DFT results

Crystal	Space group	Case	Functional	Remark	Surface energy [J/m2]
As₂In₆N₃P (101̄0) surface	P31m, No. 157	17.3 Å film	SevenNet-l3i5 (machine-learned potential)	-	0.19
beta-MoB	Cmcm	(100) surface, 6.3 Å film	DFT (PBEsol)	-	4.11
Sc3HfPd4	R-3m	(11-20) surface, 4.6 Å film	r2SCAN meta-GGA	-	1.32
AgGaS₃Zn (010) surface	Cm, No. 8	9.5 Å film	r2SCAN meta-GGA	-	0.42
Mo₄Ta₂TiW₂ (001) surface	C2/m, No. 12	13.4 Å film	vdW-DF3-opt2	doubtful: it includes the strain energy of another functional's geometry	3.01
Ag₃GeMg₄ (112̄0) surface	R3̄m, No. 166	7.0 Å film	DFT (PBEsol)	-	0.83
La3Ta2N6	I4/mmm	(101) surface, 11.9 Å film	r²SCAN+SOC	doubtful: it includes the strain energy of another functional's geometry	1.33
Hg₂MgTe₅Zn₂ (100) surface	I4̄m2, No. 119	6.7 Å film	r2SCAN meta-GGA	-	0.27
In₃ScSe₆Y₂ (010) surface	C2/m, No. 12	12.0 Å film	DFT-LDA	doubtful: it includes the strain energy of another functional's geometry	0.73
PdSc₂Zr (110) surface	P4/mmm, No. 123	4.6 Å film	r²SCAN+SOC	-	1.28
Ta2CN	P3m1	(11-20) surface, 8.1 Å film	r2SCAN meta-GGA	-	1.58
C₆MoTa₄V (100) surface	C2/m, No. 12	9.3 Å film	PET-OMAD-S (machine-learned potential)	-	3.34